| Compound | Case | Functional | Remark | Highest filled level relative to the wurtzite film's (aligned at the anions) [eV] | Lowest empty level relative to the wurtzite film's (aligned at the anions) [eV] |
|---|---|---|---|---|---|
| Al0.67Sc0.33N in the flat-layer P6_3/mmc-type hexagonal structure (planarity imposed), 16.7% of cation sites occupied by Y | +1% biaxial strain relative to the wurtzite phase's (0001) plane, one Al24Sc16Y8N48 SQS cell | HSE06 on r2SCAN+rVV10 geometries | not checked against measurements | 1.01 | -0.66 |
| Zn/Si co-substituted GaN in the layered hexagonal phase, kept flat, with cation-site fractions of 8.33% and 8.33%, respectively | +2% biaxial strain relative to the wurtzite phase's (0001) plane, one Ga40Zn4Si4N48 SQS cell | HSE06 on r2SCAN+rVV10 geometries | not checked against measurements | 0.25 | 0.26 |